PdSe2 (010) (Pa-3), film 9.4 angstroms in thickness / PBEsol / N(E) within ~0.2 eV of E_F 0.414 states/eV per atom
Ta2VC3 (P-3m1), (10-10) surface, 5.4 Å film / PBE / N(E) within ~0.2 eV of E_F 0.410 states/eV per atom